| crystal | symmetry | system | method | remark | result |
|---|---|---|---|---|---|
| palladium platinum sulfide PdPt₃S₄ | No. 69 | - | GGA-PBEsol | - | shear modulus (Hill average) 30.30 GPa; Young's modulus (Hill average) 84.77 GPa; highest zone-centre vibration of the computed cell 462.9 cm⁻¹; energy of mixing from PtS and PdS in the P42/mmc structure -0.602 meV/atom; Poisson's ratio (Hill average) 0.399; longitudinal speed of sound in a polycrystal 4.403 km/s |
| Pt4Pd6LiCu | I4/mmm | - | r2SCAN+SOC | - | volume 14.4 Å³ per atom |
| BaCa₂SrNb₂O₉ | No. 164 | - | r2SCAN+D3(BJ) | doubtful: the cell and its end members may not have kept one structure | energy of mixing from Ba3SrNb2O9 and Ca3SrNb2O9 in the P-3m1 structure 7.598 meV/atom |
| NiAs-type SnCu | - | -1.2% biaxial strain in the (10-10) plane | GGA-PBEsol | - | density of states within about 0.2 eV of the Fermi level 0.323 states/eV per atom; mean Fermi velocity 11.62 10⁵ m/s; energy relative to the unstrained cell 2.071 meV/atom; mean in-plane stress, positive in tension -1.601 GPa |
| GaB₂P₃ | No. 156 | -1.6% biaxial strain in the (0001) plane | GGA-PBEsol | - | volume 13.8 Å³ per atom |
| yttrium silver platinum phosphide Y₂Ag₃Pt₃P₂ | No. 42 | - | r2SCAN meta-GGA | - | volume 18.5 Å³ per atom |
| Pt-Cu-Ag compound Pt₂Cu₃Ag₃ | No. 69 | - | GGA-PBEsol | - | transverse speed of sound in a polycrystal 1.981 km/s; elastic Debye temperature 273.8 K |
| Y2SiSe | P4/mmm | - | DFT-LDA | - | bulk modulus 86 GPa |
| B₂PSb | No. 160 | +3% biaxial strain in the (0001) plane | r2SCAN meta-GGA | - | strain normal to the (0001) plane -0.664 % |
| Cd₃Hg₂SSe₄ | No. 160 | - | vdW-DF3-opt1 | - | formation energy -0.41 eV per atom |
| Ti-Ru-Al compound TiRuAl₂ | No. 216 | at 12 GPa | PET-OMat-S (machine-learned potential) | without LO-TO splitting | highest zone-center phonon 399 cm⁻¹ |
| InAl3P2Sb2 | Cm | -1% biaxial strain in the (001) plane | SevenNet-0 (machine-learned potential) | without LO-TO splitting | highest zone-center phonon 404 cm⁻¹ |